Computed values

When a P-on-O substitution (P_O) (5-fold site) in O3VY (space group Pnma) (1 in 24) is calculated with r²SCAN, the substitution energy is 6.8 eV. We ran BEEF-vdW on a Nb-on-Sc substitution (NbSc) in B1 scandium monoselenide (1 in 16) (remark: doubtful) and found that its substitution energy is 2.4 eV. We ran r²SCAN on a C-on-N substitution (CN) (site 2 of 5) in CsN9Sr (space group C2/c) (1 in 36) and found that its substitution energy is 2.5 eV. We ran r²SCAN on a Nb-on-Ti substitution (NbTi) (next to 6 Ge, 4 Si, 2 Ti and 2 W) in Ge4Si4Ti3W (space group P2) (1 in 6) and found that its substitution energy is 0.4 eV. We ran DFT-LDA on a Ge-on-As substitution (GeAs) (site 1 of 2) in AsNbPTa (space group Cc) (1 in 8) (remark: doubtful: it includes the strain energy of another functional's geometry) and found that its substitution energy is 0.9 eV. When a Nb-on-Ga substitution (NbGa) in wurtzite gallium phosphide (space group P63mc) (1 in 18) is calculated with r²SCAN, the substitution energy is 1.5 eV. We ran HSE on a Ti-on-Y substitution (TiY) in AlN4ScY2 (space group C2/m) (1 in 8) (remark: doubtful: it includes the strain energy of another functional's geometry) and found that its substitution energy is 0.0 eV. When Au substituting for Ge in Hf3Ge2 (space group P4/mbm) (1 in 12) is calculated with r²SCAN, the substitution energy is 1.1 eV.